compound & symmetry & functional & remark & magnetic moment [μB per atom] \\
\hline
ZnGa₂ZrN₄ & No. 160 & HSE06 & - & 0.0 \\
Na2MgCl4 & Pbam & r2SCAN+rVV10 & - & 0.0 \\
YGeBr & P4/nmm & r2SCAN & - & 0.0 \\
ZrCuSiAs & No. 129 & r2SCAN & - & 0.0 \\
uranium trioxide & No. 191 & r2SCAN & - & 0.0 \\
pentalithium aluminate & No. 37 & r2SCAN & - & 0.0 \\
WReB₄ & No. 187 & r2SCAN & - & 0.0 \\
Cs₂Cu₂ZrTe₄ & No. 21 & r2SCAN & - & 0.0 \\
LiNdO2 & Pnma & r2SCAN & 4f moments left out & 0.0 \\
La4Rh6Pd7 & Im-3m & r2SCAN & - & 0.0 \\
ScZnPS & P3m1 & r2SCAN & - & 0.0 \\